Computed values

When Zn2SnO4 (P4122):Ce_Zn 12.5%, 3.1×10²¹ cm⁻³ (periodic supercell, dopant charge state q = 0, site next to 4 O, undoped r2SCAN cell parameters, SOC not included) is calculated with HSE06 on r²SCAN geometries (remark: not checked against measurements), the computed mean energy of the majority-spin Ce f level in the gap (above the valence band edge) is 2.59 eV, the computed bottom of the majority-spin Ce f level in the gap (above the valence band edge) is 2.58 eV, the computed top of the majority-spin Ce f level in the gap (above the valence band edge) is 2.60 eV, the filling of the majority-spin Ce f level in the gap is 100 % and the share on Ce of the majority-spin Ce f level in the gap is 99 %.